Computed values

With SCAN, we obtain for ordered Mg0.5Cd0.5Ga2O4 [F-43m, No. 216] (remark: doubtful: it includes the strain energy of another functional's geometry) an E_form of -2.13 eV per atom. With DFT-HSE06, we obtain for ordered W0.5Mo0.5Si2 [P4/nmm, No. 129] an E_form of -0.46 eV per atom. Calculations on CsZn4P2As [P4/mmm, No. 123] with DFT-PBEsol yield an E_form of -0.29 eV per atom. Calculations on TeAsBr [P3m1, No. 156] with PET-OMat-S+D3(BJ) (machine-learned potential) yield an E_form of -0.36 eV per atom. Calculations on KLi2LaP2 [P-3m1, No. 164] with DFT (LDA) yield an E_form of -0.93 eV per atom. With DFT-r2SCAN, we obtain for ordered Zn0.5Cd0.25Hg0.25Se [I-42m, No. 121] an E_form of -0.66 eV per atom. Calculations on Mg2HgGe [Fm-3m, No. 225] with DFT-HSE06 yield an E_form of -0.17 eV per atom. With DFT-r2SCAN, we obtain for Na3TiF7 [R3m] an E_form of -3.30 eV per atom.